{"compound": "hcp cobalt", "space_group": "P63/mmc", "system": "Pt_Co-V_Co complex, in the lowest form on its migration path", "method": "RPBE", "on-site magnetic moment of the solute [μ_B]": 0.3, "ΔM_tot (defective minus pristine cell) [μ_B]": -2.1}